When rubidium cerium chromium oxide (RbCeCr<sub>2</sub>O<sub>8</sub>) [C2/m, monoclinic] is calculated with r2SCAN+U, the electron mass (along b) is 0.91 m_e, the electron mass (along a) is 2.2 m_e and the electron mass (normal to the ab plane) is 18 m_e. We ran r2SCAN+rVV10 on Rb3TlW2S8 [P-3m1] and found that its electron mass (in the ab plane) is 1.1 m_e and its electron mass (along c) is 1.4 m_e. When C<sub>8</sub>H<sub>14</sub>INO<sub>2</sub>Si [P2<sub>1</sub>, monoclinic] is calculated with r2SCAN+rVV10, the electron mass (at 4° from the normal to the ab plane) is 13 m_e, the electron mass (along b) is 20 m_e and the electron mass (at 4° from a) is 22 m_e. When tin vanadium fluoride (Sn<sub>2</sub>VF<sub>6</sub>) [C2/c, monoclinic] is calculated with r2SCAN+U, the electron mass (at 2° from c) is 0.93 m_e, the electron mass (along b) is 1.4 m_e and the electron mass (at 2° from the normal to the bc plane) is 1.7 m_e. When Y2MoO3(SeO3)3 [P-1] is calculated with r2SCAN meta-GGA, the electron mass (at 14° from a) is 4.3 m_e, the electron mass (at 15° from b) is 14 m_e and the electron mass (at 12° from the normal to the ab plane) is 27 m_e. When B1 Ba1 F10 V1 [Pnma, orthorhombic] is calculated with r2SCAN meta-GGA, the electron mass (along b) is 27 m_e and the electron mass (along a) is 44 m_e. We ran r2SCAN meta-GGA on potassium silver gold hydride (K<sub>2</sub>AgAuH<sub>6</sub>) [I4/mmm, tetragonal] and found that its electron mass (in the ab plane) is 0.40 m_e and its electron mass (along c) is 1.9 m_e. When tetragonal tungsten bronze Ba<sub>3</sub>TiTa<sub>4</sub>O<sub>15</sub> [P4/mbm, tetragonal] is calculated with r2SCAN meta-GGA, the electron mass (in the ab plane) is 1.7 m_e and the electron mass (along c) is 0.45 m_e. We ran r2SCAN+U on Co1 Fr2 O4 Si1 [Cmc2<sub>1</sub>, orthorhombic] and found that its electron mass (along b) is 0.33 m_e, its electron mass (along c) is 0.40 m_e and its electron mass (along a) is 0.47 m_e. We ran r2SCAN meta-GGA on the Ra-Ca-Sn compound RaCaSn [Pnma, orthorhombic] and found that its electron mass (along b) is 0.15 m_e, its electron mass (along c) is 0.46 m_e and its electron mass (along a) is 0.76 m_e. When thallium neodymium thulium sulfide (Tl<sub>4</sub>Nd<sub>3</sub>TmS<sub>8</sub>) [R-3m, rhombohedral] is calculated with r2SCAN+rVV10, the electron mass (in the ab plane) is 0.63 m_e and the electron mass (along c) is 8.3 m_e. We ran r2SCAN+rVV10 on Mo1 Se4 Te2 W2 [P3m1, trigonal] and found that its electron mass (in the ab plane) is 0.49 m_e.